First-principles data

1. TiRuO3 (R-3), point defect V_{Ti}^×, 40-atom simulation cell, with respect to the elemental phases: r2SCAN+D3(BJ) formation energy 5.59 eV
2. Cu2GeTe3 (P1), point defect V_{Ge}^× (site 1 of 4), 24-atom simulation cell, with respect to the elemental phases: DFT-HSE06 (remark: doubtful: it includes the strain energy of another functional's geometry) formation energy 1.77 eV
3. Ga5N2P2Sb (Cm), point defect V_{Ga}^× (site 3 of 5), 30-atom simulation cell, with respect to the elemental phases: rVV10 (remark: doubtful: it includes the strain energy of another functional's geometry) formation energy 1.64 eV
4. Sn2F3Cl (P2_13), point defect Cl_{i}^×, 24-atom simulation cell, with respect to the elemental phases: DFT-HSE06 formation energy 0.59 eV
5. Mo3Zn (Pm-3n), point defect H_{i}^×, supercell of 32 atoms, under molybdenum-rich conditions: vdW-DF2 (remark: doubtful: it includes the strain energy of another functional's geometry) formation energy 0.65 eV
6. Co2PtNi2Al3 (Cmmm), point defect V_{Co}^×, 32-atom simulation cell, with respect to the elemental phases: DFT-r2SCAN formation energy -0.99 eV
7. Cd4HgTe5 (I-4m2), point defect V_{Cd}^× (site 2 of 2), 30-atom simulation cell, with respect to the elemental phases: SOGGA (remark: doubtful: it includes the strain energy of another functional's geometry) formation energy 2.67 eV
8. Ag2CrGaF8 (Cmmm), point defect V_{Ag}^×, 24-atom simulation cell, with respect to the elemental phases: r2SCAN+rVV10 formation energy 1.17 eV
9. Ag5Hg4P8Cl5 (C2/m), neutral Cu interstitial, 44-atom cell, from the pure elements: mBEEF (remark: doubtful: it includes the strain energy of another functional's geometry) formation energy 1.21 eV
10. Ga7N2P2As3 (P1), neutral N-on-P antisite (site 1 of 2), 28-atom cell, from the pure elements: SevenNet-0 (machine-learned potential) formation energy 1.21 eV
11. Sr2FeAlO6 (P4/mmm), point defect V_{O}^× (next to 1 Al and 1 Fe), 40-atom simulation cell, with respect to the elemental phases: DFT-HSE06 (remark: doubtful: it includes the strain energy of another functional's geometry) formation energy -0.48 eV
12. Al8PAs7 (R3), point defect As_{Al}^× (site 4 of 4), 64-atom simulation cell, with respect to the elemental phases: DFT-HSE06 (remark: doubtful: it includes the strain energy of another functional's geometry) formation energy 1.84 eV
13. Ta5CN4 (P-6m2), point defect V_{Ta}^× (site 1 of 3), 40-atom simulation cell, with respect to the elemental phases: SevenNet-0 (machine-learned potential) formation energy 2.09 eV
14. FeCoAl (P3m1), point defect Fe_{Co}^× (14-fold site), 36-atom simulation cell, with respect to the elemental phases: DFT-r2SCAN formation energy 0.45 eV
15. Yb5Ag3 (Fmmm), point defect N_{i}^×, supercell of 32 atoms, under ytterbium-rich conditions: DFT-HSE06 (remark: doubtful: it includes the strain energy of another functional's geometry) formation energy -1.41 eV
16. Fe4Co3Ni3 (Pm), point defect V_{Co}^× (next to 4 Co, 2 Fe and 6 Ni), 40-atom simulation cell, with respect to the elemental phases: DFT-PBEsol (remark: doubtful) formation energy 1.86 eV
17. SrMgPd2Ga (I-4m2), point defect Pd_{Ga}^×, 25-atom simulation cell, with respect to the elemental phases: DFT-PBEsol formation energy 0.40 eV
18. LaYGaAl (F-43m), neutral La-on-Y antisite, 32-atom cell, from the pure elements: PET-OMat-S (machine-learned potential) formation energy 0.23 eV
19. BaAgO2 (P4/mmm), point defect V_{Ba}^×, 32-atom simulation cell, with respect to the elemental phases: DFT-PBEsol formation energy 7.55 eV
20. Au12CuIn3 (P4/mmm), point defect V_{In}^× (site 2 of 2), 32-atom simulation cell, with respect to the elemental phases: DFT-r2SCAN formation energy 0.73 eV
21. CdRhF6 (R-3), neutral Rh interstitial, 32-atom cell, from the pure elements: DFT (LDA) (remark: doubtful: it includes the strain energy of another functional's geometry) formation energy 0.06 eV
22. Fe8Ga (I4/mmm), point defect V_{Fe}^× (8-fold site), supercell of 27 atoms, under gallium-rich conditions: DFT-HSE06 (remark: doubtful: it includes the strain energy of another functional's geometry) formation energy 1.57 eV
23. Ga8PAs6Sb (Pm), point defect V_{Ga}^× (site 3 of 8), 32-atom simulation cell, with respect to the elemental phases: SCAN+rVV10 (remark: doubtful: it includes the strain energy of another functional's geometry) formation energy 3.22 eV
24. CaRhSiN (P4/nmm), point defect N_{Si}^×, 32-atom simulation cell, with respect to the elemental phases: optB86b-vdW (remark: doubtful: it includes the strain energy of another functional's geometry) formation energy 3.11 eV
25. K2TlSbCl6 (R3), neutral Cl interstitial, 30-atom cell, from the pure elements: PBEsol+D3(BJ) (remark: doubtful: it includes the strain energy of another functional's geometry) formation energy -0.34 eV
26. GaBP2 (Pm), neutral Ga-on-B antisite (site 1 of 3), 24-atom cell, from the pure elements: DFT-r2SCAN formation energy -0.65 eV
27. WTiMo2S8 (Pmm2), neutral S vacancy (next to 2 Mo and 1 W), 24-atom cell, from the pure elements: HSE06+D3(BJ) (remark: doubtful: it includes the strain energy of another functional's geometry) formation energy 4.08 eV
28. KLi6TaO6 (R-3m), neutral Ta vacancy, 56-atom cell, from the pure elements: DFT-HSE06 (remark: doubtful: it includes the strain energy of another functional's geometry) formation energy 18.44 eV
29. LaY3As4 (Cmmm), neutral La-on-Y antisite (site 1 of 2), 32-atom cell, from the pure elements: DFT-r2SCAN formation energy 0.32 eV
30. TiPt2CuAl2 (P2/m), point defect V_{Al}^× (next to 2 Al, 2 Cu, 4 Pt and 2 Ti), 36-atom simulation cell, with respect to the elemental phases: DFT-HSE06 (remark: doubtful: it includes the strain energy of another functional's geometry) formation energy 2.39 eV
31. PtPd2Cu9 (P4/mmm), point defect V_{Cu}^× (site 1 of 4), 48-atom simulation cell, with respect to the elemental phases: DFT-PBEsol formation energy 1.53 eV
32. Ni2H (P-3m1), neutral H vacancy, 27-atom cell, Ni-rich: SevenNet-0 (machine-learned potential) formation energy 0.19 eV